Formula	Symmetry	Case	Theory	Calculated smallest direct gap [eV]	measured
Cs2InH5	P4/mmm	-	LDA	1.732	-
stannite-type Cu2ZnSiTe4	-	-3% biaxial strain parallel to (110)	evGW0@r2SCAN	0.712	unstrained Cu2ZnSiTe4 (stannite, I-42m): band gap 1.47 eV (300 K, direct)
As2Se3	-	2D form, +1.2% in-plane biaxial strain	r²SCAN	0.983	-
RbCuSi2	P4_2/mmc	-	HSE06	1.278	-
RbSbSeTe	R3m	-	LMBJ	1.718	-
InVO4-III	-	-	HSE06	4.839	-
C7H5NO5	P-1	-1.6% biaxial strain in the (100) plane	rVV10	2.332	-
C5H7I2N5	Pnma	-	TASK	2.463	-